Simulation summary

Q: What does r2SCAN give for a phosphorus atom occupying a sulfur lattice site (next to 2 Pt and 1 Zr) in ZrPt3S3Se5 (space group Pm, No. 6) (1 in 6) (remark: doubtful: it includes the strain energy of another functional's geometry)?
A: The substitution energy is 1.59 eV.

Task: estimate the LDA result for KOsOCl4 (space group P-1, No. 2).
Answer: density of states within about 0.4 eV of the Fermi level 0.684 states/eV per atom and largest spin moment on one atom 0.000 μB

Q: What does r2SCAN give for a neutral Zn vacancy (site 4 of 4) in Hf3CuZn8 (space group Cm) (36-atom cell)?
A: The density of states within about 0.4 eV of the Fermi level is 0.566 states/eV per atom.

Task: estimate the r2SCAN+SOC result for Zr2Nb2CN (space group P4mm).
Answer: density of states within about 0.4 eV of the Fermi level 0.658 states/eV per atom